Simulation summary

Calculations on Ga3Al3P2As3Sb in Cm with PET-MAD-S 1.6 (machine-learned potential) yield a G_Hill of 40.67 GPa, a Hill-averaged Young's modulus of 101.7 GPa, a highest Γ-point phonon frequency of the simulation cell of 392.2 1/cm, an E_mix (ref. Ga6P2As3Sb and Al6P2As3Sb, both Cm) of -5.703 meV/atom, a ν_VRH of 0.250 and an empirical Vickers hardness estimate of 6.142 GPa.

With SevenNet-0 (machine-learned potential), we obtain for Y4TaSbNb2O16 in C2 a G_Hill of 57.62 GPa, a Hill-averaged Young's modulus of 151.8 GPa, a highest Γ-point phonon frequency of the simulation cell of 782.6 1/cm, an E_mix (ref. Y2TaNbO8 and Y2SbNbO8, both C2) of -0.490 meV/atom, a ν_VRH of 0.317 and a longitudinal acoustic velocity (polycrystalline average) of 5.993 km/s.

Calculations on PdAsP in Cc with PET-OMat-S (machine-learned potential) yield a G_Hill of 43.45 GPa, a Hill-averaged Young's modulus of 112.4 GPa, a highest Γ-point phonon frequency of the simulation cell of 377.0 1/cm, an E_mix (ref. PdAs2 and PdP2, both C2/c) of 23.92 meV/atom, a ν_VRH of 0.294 and a longitudinal acoustic velocity (polycrystalline average) of 4.894 km/s.

Calculations on Sn2NiFe in P6/mmm with MACE-MPA-0 (machine-learned potential) yield a G_Hill of 52.34 GPa, a Hill-averaged Young's modulus of 134.7 GPa, a c11 of 181.4 GPa, a c12 of 86.73 GPa, a c13 of 53.71 GPa and a c33 of 196.0 GPa.